First-principles data

optB88-vdW//rev-vdW-DF2 run on the reaction RhCl3* → RhCl2* + Cl* on Al/Rh-terminated RhAl(110) precovered with 11.9 H per nm², 1.01 nm² cell (remark: the same calculation in rev-vdW-DF2 missed its lab check on clean surfaces' barriers; it may split as it lands) finished: forward barrier Ea,fwd, referenced to the adsorbed reactant = 0.49 eV
RPBE//rev-vdW-DF2 run on dissociation of adsorbed Al(CH3)2Cl2 into Al(CH3)2Cl* and Cl* on Al-terminated ZrAl3(110) (D0₂₃ structure) finished: forward barrier Ea,fwd, referenced to the adsorbed reactant = 0.60 eV
optB88-vdW//rev-vdW-DF2 run on the reaction CH3CH2OH* → CH2CH2OH* + H* on Ir(111) precovered with 1.9 (EtCp) per nm², 1.61 nm² cell (remark: the same calculation in rev-vdW-DF2 missed its lab check on clean surfaces' barriers) finished: forward barrier Ea,fwd, referenced to the adsorbed reactant = 1.02 eV, Ea,rev (from separately adsorbed products) = 0.90 eV
optB88-vdW//rev-vdW-DF2 run on dissociation of adsorbed Si3H8 into adsorbed SiH3SiH2SiH2 and H on PF3-precovered Co/Si-terminated CoSi(100) (4.3 PF3/nm²), 1.17 nm² cell (remark: the same calculation in rev-vdW-DF2 missed its lab check on clean surfaces' barriers) finished: forward barrier Ea,fwd, referenced to the adsorbed reactant = 0.18 eV, ETS relative to the gas-phase reactant = -1.07 eV
optB88-vdW//rev-vdW-DF2 run on H transfer to the surface, BH2OC(CH3)(CHC(CH3)(O))* → BHOC(CH3)(CHC(CH3)(O))* + H*, on Rh(100) (remark: the same calculation in rev-vdW-DF2 missed its lab check; a lower, chelated state may have been missed) finished: forward barrier Ea,fwd, referenced to the adsorbed reactant = 0.40 eV
RPBE//rev-vdW-DF2 run on the reaction SiF3N(CH3)2* → N(CH3)2* + SiF3* on Mo/Si-terminated tetragonal MoSi2(110) (remark: DFT didn't follow the whole path; the reactant is unbound in this method, so this means little) finished: forward barrier Ea,fwd, referenced to the adsorbed reactant = 0.60 eV
optB88-vdW//rev-vdW-DF2 run on the reaction CH3CH2OH* → CH2CH2OH* + H* on Mo(110) precovered with 2.3 acac per nm², 1.75 nm² cell, acac: acetylacetonate (remark: the same calculation in rev-vdW-DF2 missed its lab check on clean surfaces' barriers; the layer has a lower arrangement that the search missed) finished: forward barrier Ea,fwd, referenced to the adsorbed reactant = 0.84 eV, Ea,rev (from separately adsorbed products) = 0.82 eV
rev-vdW-DF2 run on reaction Co(tmeda)* → Co(CH3N(CH3)CH2CHN(CH3)CH3)* + H* on Co/Si-terminated CoSi2(110), tmeda: tetramethylethylenediamine (remark: this method missed its lab check) finished: forward barrier Ea,fwd, referenced to the adsorbed reactant = 0.77 eV
rev-vdW-DF2 run on surface decomposition of AlI3* to AlI2* + I* on the Al termination of Ni2Al3(10-11) (remark: this method missed its lab check; it probably has a faster way to split) finished: forward barrier Ea,fwd, referenced to the adsorbed reactant = 0.25 eV, ETS relative to the gas-phase reactant = -2.67 eV
optB88-vdW//rev-vdW-DF2 run on the reaction HCOOH* → HCOO* + H* on Ru(10-15) precovered with 8.9 CO per nm², 1.35 nm² cell (remark: the same calculation in rev-vdW-DF2 missed its lab check on clean surfaces' barriers; the layer rearranges into a higher form than its reference, and a lower one may exist; the search may have missed a lower arrangement of the layer) finished: forward barrier Ea,fwd, referenced to the adsorbed reactant = 0.48 eV
rev-vdW-DF2 run on surface decomposition of CH3NH2* to CH3NH* + H* on the Al termination of NiAl(100) (remark: this method missed its lab check) finished: forward barrier Ea,fwd, referenced to the adsorbed reactant = 0.84 eV, ETS relative to the gas-phase reactant = -0.64 eV
RPBE//rev-vdW-DF2 run on bond scission in adsorbed CH3CHCH2N(CH3)CH3 yielding CH3N(CH3)CH2CHCH2* + H* on the Ni/Si termination of NiSi(010) (Miller indices for b < a < c) finished: forward barrier Ea,fwd, referenced to the adsorbed reactant = 1.61 eV
r2SCAN+rVV10//rev-vdW-DF2 run on reaction Ti(N(CH3)2)2Cl2* → Ti(N(CH3)2)Cl2* + N(CH3)2* on Si-terminated C54-TiSi2(111) precovered with 3.7 N(CH3)2 per nm², 1.36 nm² cell (remark: the same calculation in rev-vdW-DF2 missed its lab check on clean surfaces' barriers; the barrier may be too high, as the path starts above the reactants' lowest state; the layer rearranges into a higher form than its reference, and a lower one may exist) finished: forward barrier Ea,fwd, referenced to the adsorbed reactant = 2.39 eV, ETS relative to the gas-phase reactant = 1.86 eV
RPBE//rev-vdW-DF2 run on ZnF* + * → Zn* + F* on Pt(111), with * a surface site finished: forward barrier Ea,fwd, referenced to the adsorbed reactant = 1.47 eV
rev-vdW-DF2 run on reaction Cu(P(CH3)3)(Cp)* → Cu(P(CH3)3)* + (Cp)* on Al/Cu-terminated θ-CuAl2(101) (remark: this method missed its lab check; a bond is so stretched that an adsorbate may be little more than its pieces; the saddle has no imaginary mode on a rigid slab) finished: forward barrier Ea,fwd, referenced to the adsorbed reactant = 0.06 eV
r2SCAN+rVV10//rev-vdW-DF2 run on Si3H8* → SiH3SiH2* + SiH3* on silicon-terminated tetragonal WSi2(112) with 8.0 preadsorbed Cl/nm², 1.24 nm² cell (remark: the same calculation in rev-vdW-DF2 missed its lab check on clean surfaces' barriers; the surface itself rearranges; the layer rearranges into a lower form than its reference; the layer has a lower arrangement that the search missed; counts from the reactant's rearranged layer; the top may be too high, as its layer is in a higher form than the reactant's; may include a further rebuilding of the surface) finished: forward barrier Ea,fwd, referenced to the adsorbed reactant = 2.11 eV
optB88-vdW//rev-vdW-DF2 run on Hf(NH2)F4(a) → HfF4(a) + NH2(a), HfN(100), Hf/N termination (remark: the same calculation in rev-vdW-DF2 missed its lab check) finished: forward barrier Ea,fwd, referenced to the adsorbed reactant = 1.32 eV
RPBE//rev-vdW-DF2 run on surface dissociation step CHNH* + * → CNH* + H* on Al/Ru-terminated RuAl(110) finished: forward barrier Ea,fwd, referenced to the adsorbed reactant = 0.66 eV
RPBE//rev-vdW-DF2 run on AlH(CH3)2* → Al(CH3)2* + H* on Al-terminated Al3Ta(110) with 17.2 Al/nm² preadsorbed, 1.4 nm² cell finished: forward barrier Ea,fwd, referenced to the adsorbed reactant = 0.50 eV, Ea,rev (from separately adsorbed products) = 0.37 eV, ETS relative to the gas-phase reactant = -0.09 eV, ΔETS relative to the clean surface (gas-phase reference for both) = 0.48 eV
RPBE//rev-vdW-DF2 run on the reaction Ta(NH3)(Cp)* → Ta(Cp)* + NH3* on N-terminated ε-TaN(10-11) (remark: the barrier may be far too high, as the path may not begin at the reactant's lowest pose) finished: forward barrier Ea,fwd, referenced to the adsorbed reactant = 0.18 eV
rev-vdW-DF2 run on the reaction ZrCp2Cl* → ZrCp2* + Cl* on Si-terminated ZrSi2(021) (axes c < a < b) (remark: this method missed its lab check) finished: forward barrier Ea,fwd, referenced to the adsorbed reactant = 0.71 eV
r2SCAN+rVV10//rev-vdW-DF2 run on decomposition of MoO2Cl2* to MoO2Cl* + Cl* over silicon-terminated Mo3Si(110) with preadsorbed iodine (5.9 atoms/nm²), 1.35 nm² cell (remark: the same calculation in rev-vdW-DF2 missed its lab check on clean surfaces' barriers; the barrier may be far too high, as the path may not begin at the reactant's lowest pose; the layer rearranges into a higher form than its reference, and a lower one may exist) finished: forward barrier Ea,fwd, referenced to the adsorbed reactant = 1.07 eV, ETS relative to the gas-phase reactant = 0.29 eV
RPBE//rev-vdW-DF2 run on decomposition of AlI3* to AlI2* + I* over aluminum-terminated Al3Ti(110) with preadsorbed chlorine (10.0 atoms/nm²), 1.4 nm² cell (remark: the surface itself rearranges; the layer has a lower arrangement that the search missed; may include a further rebuilding of the surface; the reactant is unbound in this method, so this means little) finished: forward barrier Ea,fwd, referenced to the adsorbed reactant = 1.40 eV
RPBE//rev-vdW-DF2 run on reaction Cu(cyclo[CCHCHCHCH])* → Cu* + cyclo[CCHCHCHCH]* on Al/Cu-terminated η2-CuAl(001) (axes b < c < a) finished: forward barrier Ea,fwd, referenced to the adsorbed reactant = 0.58 eV